Simulation summary

At the LDA level, wurtzite AlN with Zn on 8.33% of the cation sites and Zr on 8.33% of the cation sites (stress-free, one quasi-random Al40Zn4Zr4N48 cell, uniform polarization reversal through the layered hexagonal structure) (remark: not checked against measurements) shows a polarization switching barrier of 155.0 meV per formula unit, a reaction energy of polarization switching, E_final − E_initial, without dopant rearrangement of 0.1 meV per formula unit and a half the switched polarization along c of 125.6 μC/cm2.
According to r²SCAN+rVV10, vacancy-compensated Sb-doped Pca2₁ ZrO2, Sb on 6.25% of cation sites and vacancies on 1.56% of O sites (σ = 0, one Zr30Sb2O63 SQS supercell, coherent polarization reversal with polar/spacer layer exchange) (remark: not checked against measurements) has a polarization switching barrier of 50.6 meV per formula unit, a reaction energy of polarization switching, E_final − E_initial, without dopant rearrangement of 24.6 meV per formula unit and a half the switched polarization along c of 46.6 μC/cm2.
According to r²SCAN, wurtzite-structure Al0.75Sc0.25N with 8.33% of its cation sites occupied by Y ((0001)-oriented film at -2% epitaxial strain, biaxial, one Al32Sc12Y4N48 special quasirandom structure, uniform switching through the hexagonal layered (h-BN-type) phase) (remark: not checked against measurements) has a polarization switching barrier of 425.6 meV per formula unit and a reaction energy of polarization switching, E_final − E_initial, without dopant rearrangement of 14.4 meV per formula unit.
At the LDA level, Pca2₁ ZrO2 with 6.25% Ti on the cation sites ((001)-oriented film at +1% epitaxial strain, biaxial, one Zr30Ti2O64 special quasirandom structure, uniform switching through the t-phase) (remark: not checked against measurements; the tetragonal structure is distorted) shows a polarization switching barrier of 30.4 meV per formula unit, a reaction energy of polarization switching, E_final − E_initial, without dopant rearrangement of 2.5 meV per formula unit and a half the switched polarization along c of 52.9 μC/cm2.
According to GGA-PBEsol, wurtzite-structure Ga0.75Sc0.25N with 16.7% of its cation sites occupied by Gd (fully relaxed, one Ga28Sc12Gd8N48 SQS, lowest unconstrained polarization switching pathway found for 48 f.u.) (remark: not checked against measurements) has a polarization switching barrier of 55.2 meV per formula unit.
According to HSE06 on r²SCAN+rVV10 geometries, wurtzite-structure Al0.67Sc0.33N with 16.7% of its cation sites occupied by La ((0001)-oriented film at -3% biaxial strain, single Al24Sc16La8N48 special quasirandom structure, lowest unconstrained polarization-switching path found for 48 formula units) (remark: not checked against measurements) has a polarization switching barrier of 35.7 meV per formula unit.
According to LDA, Pca2₁ ZrO2 with 6.25% Ce on the cation sites ((111)-oriented film at +3% epitaxial strain, biaxial, one Zr30Ce2O64 special quasirandom structure, uniform switching through the t-phase) (remark: not checked against measurements; probably an upper bound; the tetragonal structure is distorted) has a polarization switching barrier of 11.2 meV per formula unit.
According to LDA, vacancy-compensated Ba-doped Pca2₁ HfO2, Ba on 3.12% of cation sites and vacancies on 1.56% of O sites ((111)-oriented film at 0% epitaxial strain, biaxial, one Hf31BaO63 special quasirandom structure, uniform switching through the t-phase) (remark: not checked against measurements; the tetragonal structure is distorted) has a polarization switching barrier of 74.7 meV per formula unit, a reaction energy of polarization switching, E_final − E_initial, without dopant rearrangement of 51.7 meV per formula unit and a half the switched polarization along c of 51.6 μC/cm2.
According to r²SCAN, orthorhombic Pca2_1 ZrO2 with Y and Ga on 6.25% and 6.25% of the cation sites and compensating V_O on 3.12% of the O sites (stress-free, single Zr28Y2Ga2O62 special quasirandom structure, collective polarization reversal through the Pbcm intermediate with oxygen crossing the cation planes) (remark: not checked against measurements) has a polarization switching barrier of 148.9 meV per formula unit, a reaction energy of polarization switching, E_final − E_initial, without dopant rearrangement of 36.5 meV per formula unit and a half the switched polarization along c of 78.9 μC/cm2.
At the GGA-PBEsol level, vacancy-compensated Ca-doped Pca2₁ HfO2, Ca on 3.12% of cation sites and vacancies on 1.56% of O sites ((001) thin film, in-plane biaxial strain -2%, one Hf31CaO63 quasirandom supercell, homogeneous ferroelectric switching along the polar/spacer layer-exchange path) (remark: not checked against measurements) shows a polarization switching barrier of 74.9 meV per formula unit, a reaction energy of polarization switching, E_final − E_initial, without dopant rearrangement of 23.9 meV per formula unit and a half the switched polarization along c of 55.8 μC/cm2.
At the GGA-PBEsol level, Pca2₁ Hf0.5Zr0.5O2 with 6.25% Ti on the cation sites ((001)-oriented film at -2% epitaxial strain, biaxial, one Hf15Zr15Ti2O64 special quasirandom structure, uniform switching through the t-phase) (remark: not checked against measurements) shows a polarization switching barrier of 61.7 meV per formula unit, a reaction energy of polarization switching, E_final − E_initial, without dopant rearrangement of 2.3 meV per formula unit and a half the switched polarization along c of 61.9 μC/cm2.
According to LDA, wurtzite Ga0.75Sc0.25N with B on 12.5% of the cation sites (stress-free, one quasi-random Ga30Sc12B6N48 cell, uniform polarization reversal through the layered hexagonal structure) (remark: not checked against measurements) has a polarization switching barrier of 229.6 meV per formula unit and a reaction energy of polarization switching, E_final − E_initial, without dopant rearrangement of -12.1 meV per formula unit.